First-principles data

crystal  space group  case  theory  remark  surface energy [J m⁻²]
LaY$_{2}$Sc$_{2}$ (100)  P4/mbm  thickness t = 9.1 Å  HSE06 hybrid DFT  doubtful: it includes the strain energy of another functional's geometry  0.9